DFT results

At the r²SCAN level, CaPtIrO6 (space group P-31c) shows a nearest neighbours (Ir–O) of 1.94 Å, a nearest neighbours (Pt–O) of 2.00 Å and a nearest neighbours (Ca–O) of 2.37 Å.

According to r2SCAN+U, double perovskite La₂NiRuO₆ has a nearest neighbours (Ru–O) of 2.00 Å, a nearest neighbours (Ni–O) of 2.05 Å and a nearest neighbours (La–O) of 2.39 Å.

According to r2SCAN+U, CaMoF₆ (space group R3̄) has a nearest neighbours (Mo–F) of 1.96 Å and a nearest neighbours (Ca–F) of 2.25 Å.

At the r²SCAN level, YF₃ (space group Pm3̄m) shows a nearest neighbours (Y–F) of 2.18 Å.

According to r²SCAN, Ba₂NdBiO₆ (space group C2/m) has a nearest neighbours (Bi–O) of 2.11 Å, a nearest neighbours (Nd–O) of 2.33 Å and a nearest neighbours (Ba–O) of 2.71 Å.

At the r²SCAN level, NiFeS₄ (space group P2₁/c) shows a nearest neighbours (S–S) of 2.09 Å, a nearest neighbours (Fe–S) of 2.27 Å and a nearest neighbours (Ni–S) of 2.36 Å.

According to r²SCAN, Ag2CuPO4 (space group P1) has a nearest neighbours (P–O) of 1.54 Å, a nearest neighbours (Cu–O) of 1.88 Å and a nearest neighbours (Ag–O) of 2.31 Å.

At the r²SCAN level, fcc Ac shows a nearest neighbours (Ac–Ac) of 4.03 Å.

According to r²SCAN, KZn(CO₃)F (space group P6̄c2) has a nearest neighbours (C–O) of 1.28 Å, a nearest neighbours (Zn–O) of 1.99 Å, a nearest neighbours (Zn–F) of 2.09 Å and a nearest neighbours (K–O) of 2.76 Å.

At the r²SCAN level, SrB₂C₂ (space group I4/mcm) shows a nearest neighbours (B–C) of 1.54 Å and a nearest neighbours (Sr–C) of 2.88 Å.

According to r²SCAN, Na₄SrSi₃O₉ (space group R32) has a nearest neighbours (Si–O) of 1.59 Å, a nearest neighbours (Na–O) of 2.23 Å and a nearest neighbours (Sr–O) of 2.62 Å.

At the r2SCAN+U level, Ag₂NiF₆ (space group P4₂/mnm) shows a nearest neighbours (Ni–F) of 1.91 Å and a nearest neighbours (Ag–F) of 2.09 Å.

At the r2SCAN+rVV10 level, HgIn₄As₄Se (space group R3m) shows a nearest neighbours (Hg–As) of 2.56 Å, a nearest neighbours (In–Se) of 2.60 Å and a nearest neighbours (In–As) of 2.63 Å.

According to r²SCAN, RhSnS (space group P2₁/c) has a nearest neighbours (Rh–S) of 2.34 Å and a nearest neighbours (Sn–S) of 2.61 Å.

At the r2SCAN+U+rVV10 level, Cs₂CrCl₄ (space group I4/mmm) shows a nearest neighbours (Cr–Cl) of 2.43 Å and a nearest neighbours (Cs–Cl) of 3.46 Å.

At the r²SCAN level, CsAlSiO₄ (space group Pna2₁) shows a nearest neighbours (Si–O) of 1.61 Å, a nearest neighbours (Al–O) of 1.73 Å and a nearest neighbours (Cs–O) of 3.11 Å.

At the r²SCAN level, CaPtPb (space group Pnma) shows a nearest neighbours (Pt–Pb) of 2.77 Å and a nearest neighbours (Ca–Pt) of 3.06 Å.

At the r²SCAN level, WAl₅ (space group P6₃22) shows a nearest neighbours (Al–Al) of 2.73 Å and a nearest neighbours (W–Al) of 2.73 Å.

According to r2SCAN+rVV10, BaAg4Te3 (space group P4/mmm) has a nearest neighbours (Ag–Te) of 2.88 Å and a nearest neighbours (Ba–Te) of 3.63 Å.

At the r²SCAN level, PdPtS₂ (space group Pmmm) shows a nearest neighbours (Pt–S) of 2.32 Å and a nearest neighbours (Pd–S) of 2.34 Å.

According to r2SCAN+U, TbCrO₃ (space group Pnma) has a nearest neighbours (Cr–O) of 1.98 Å and a nearest neighbours (Tb–O) of 2.25 Å.

According to r²SCAN, α-hexacelsian (BaAl₂Si₂O₈) has a nearest neighbours (Si–O) of 1.59 Å, a nearest neighbours (Al–O) of 1.70 Å and a nearest neighbours (Ba–O) of 2.81 Å.

At the r2SCAN+rVV10 level, PuSbTe (space group P4/nmm) shows a nearest neighbours (Sb–Sb) of 3.06 Å and a nearest neighbours (Pu–Te) of 3.16 Å.

At the r2SCAN+rVV10 level, Tl₃LaCl₆ (space group P2₁/c) shows a nearest neighbours (La–Cl) of 2.78 Å and a nearest neighbours (Tl–Cl) of 3.08 Å.